Computed values

crystal; system; functional; remark; ⁶⁷Zn quadrupolar coupling constant C_Q [MHz]; EFG tensor asymmetry
amorphous InGaZnO₄ (a-InGaZnO₄); "Zn atom (bonded to 5 O; 3.88 Å from the defect) at interstitial H (charge -1; as H on metal; nearest metals Zn at 1.6 Å, Zn at 1.8 Å, In at 2.7 Å, In at 2.7 Å and Zn at 3.2 Å)"; r2SCAN; "such values missed their lab check; a learned potential made the glass; usually not the lowest form at this charge; includes a lasting rearrangement of the glass"; 21.5; 0.79